Simulation summary

According to HSE06-D3(BJ)//r2SCAN+rVV10, the reaction GeH4(g) → GeH3* + H* (dissociative adsorption; GeH3 goes to the Si adatom and H to the Si rest atom) at an adatom and the nearest rest atom (bare Si and bare Si) on clean adatom-covered Si(111)-(2×2) surface (periodic surface cell, 1.54 nm²) (remark: not checked against measurements) has a binding energy before reaction (negative if bound) of -0.39 eV and a reaction energy with the separated reactants as the zero of energy, to the product of -2.11 eV. According to r2SCAN+rVV10, the reaction O-Ru(EtCp)* + H2O → O-Ru(OH)* + EtCpH (co-reactant's ligand exchange; following O-H* + Ru(EtCp)(dmpd) → O-Ru(EtCp)* + Hdmpd; the grafted Ru is bonded to one O and one OH of the surface; dmpd = 2,4-dimethylpentadienyl) on α-cristobalite SiO2(101) with 4.9 single silanols per nm² (1.63 nm² cell) (remark: not checked against measurements) has a binding energy before reaction (negative if bound) of -0.95 eV, an energy of the separated products relative to the separated reactants of 2.87 eV, an energy of the adsorbed products relative to the separated reactants, before desorption of -0.17 eV and an energy cost of desorbing the gaseous product from the surface of 3.04 eV. At the RPBE//r2SCAN+rVV10 level, the reaction GeH4(g) + Cl* → H* + GeH3Cl(g) (exchange with a surface group; the two bonds swap partners) at a surface Si atom on Cl-covered Si(001)-(2×1) whose reaction site has one Ge atom directly underneath (periodic surface cell, 2.36 nm²) (remark: not checked against measurements) shows a binding energy before reaction (negative if bound) of 0.12 eV, an energy of the separated products relative to the separated reactants of 0.05 eV, an energy of the adsorbed products relative to the separated reactants, before desorption of 1.05 eV and an energy cost of desorbing the gaseous product from the surface of -1.00 eV. At the r2SCAN+rVV10 level, the reaction O-H* + AlH3(NEtMe2) → O-AlH2(NEtMe2)* + H2 (first ligand exchange) on hydroxylated α-Al₂O₃(0001) with 15.3 bridging OH/nm² (periodic surface cell, 1.37 nm²) (remark: not checked against measurements) shows a binding energy before reaction (negative if bound) of -1.14 eV, an energy of the separated products relative to the separated reactants of -1.31 eV, a reaction energy from separated reactants to separated products, best site found of -1.85 eV, an energy of the adsorbed products relative to the separated reactants, before desorption of -1.41 eV and an energy cost of desorbing the gaseous product from the surface of 0.09 eV. At the rev-vdW-DF2//r2SCAN+rVV10 level, the etch step (*N)2(*NH)SiF + MeOH(g) → (*N)2SiF(OCH3)···*NH2 (MeOH adding across the Si-N back bond (to *NH)) on β-Si₃N₄ (0001) slab with 6.0 surface NH₂ and 6.0 surface NH per square nanometer (1.50 nm^2 surface supercell) (remark: not checked against measurements) shows an initial-state adsorption energy E_ads (negative values indicate binding) of -0.45 eV and a reaction energy with the separated reactants as the zero of energy of 0.65 eV. At the rev-vdW-DF2//r2SCAN+rVV10 level, the etch step (*C)3SiH + HCl(g) → (*C)2SiHCl + *CH (HCl breaking the Si-C back bond) on 4H-SiC(0001), with one H on each top Si atom (0.98 nm² cell) (remark: not checked against measurements; on the hexagonally stacked one of this polytype's two terraces) shows a binding energy of the reactant to the surface (negative if bound) of -0.11 eV and a product energy minus the sum of the isolated reactant energies of 1.14 eV. According to HSE06-D3(BJ)//r2SCAN+rVV10 with a ωB97M-V cluster correction, the reaction Si3H8(g) → SiH(SiH3)2* + H* (dissociative adsorption) at the two atoms of one dimer (bare Ge and bare Ge) on otherwise H-passivated Ge(001)-2×1 surface (periodic surface cell, 2.56 nm²) (remark: not checked against measurements) has a binding energy before reaction (negative if bound) of -0.77 eV and a reaction energy with the separated reactants as the zero of energy, to the product of -2.17 eV. According to HSE06-D3(BJ)//r2SCAN+rVV10, the etch step *HfF5 + HCl(g) → *HfF5-Cl + H (on 1 O) (HCl splitting its H-Cl bond) on amorphous HfO₂ (6.7 F nm⁻²) (at a site where one Hf atom starts bonded to F at 1.89, F at 2.06, F at 2.09, F at 2.15, F at 2.16, O at 1.96 Å, 1.19 nm² cell) (remark: not checked against measurements; one patch of a glass that a learned potential made; one site of one small amorphous model; the surface is metastable, as it has a lower form) has an initial-state adsorption energy E_ads (negative values indicate binding) of -0.42 eV and a reaction energy with the separated reactants as the zero of energy of -0.31 eV.